Calculated properties

DFT (PBEsol) run on rhombohedral Al2 La1 Lu1 O6 (R32, no. 155), under biaxial strain of +1.2% in the (0001) plane (remark: doubtful) finished: energy difference ΔE with respect to the unstrained lattice = 4.100 meV atom⁻¹
WC run on tetragonal O6 Ru1 Sr2 Ti1 (P4/mbm, no. 127), under biaxial strain of -1% in the (001) plane finished: magnetization M = 0.1 Bohr magnetons per atom